clean W(110) surface, surface W atom (bonded to 10 W, and to C and Al of the adsorbate; 0.1 Å above the adsorbate-free surface's top heavy atom) beside intact adsorbed AlMe2Cl, adsorbate coverage of 0.88 per nm²; r²SCAN ΔSCF on r²SCAN+rVV10 geometries (remark: its lab check passed, but had no case like this; at best metastable, as a reacted form is lower); W 4f7/2 BE (vs. EF, one-point calibration to experiment): 31.31 eV; W 4f7/2 BE shift from the substrate signal: -0.08 eV; W 4f7/2 XPS shift due to initial-state effects, measured from the substrate's own peak: 0.07 eV; final-state relaxation term in BE(W 4f7/2) − BE(substrate W 4f7/2): -0.15 eV